DFT results

We ran r²SCAN on a Zn atom (bonded to 5 O; 3.88 Å from the defect) at interstitial H (charge -1; as H on metal; nearest metals Ga at 1.6 Å, In at 2.5 Å, In at 2.8 Å, In at 3.1 Å and Ga at 3.2 Å) in amorphous InGaZnO4 (remark: not checked against measurements; a learned potential made the glass; usually not the lowest form at this charge; without the cell's charged background, about 0.2 eV higher per unit of positive charge; with the core hole its sign may differ) and found that its initial-state Zn 1s binding-energy shift (relative to its element's mean in the defect-free film) is -0.20 eV and its initial-state Zn 1s binding-energy shift (relative to the same atom without the defect) is -0.39 eV.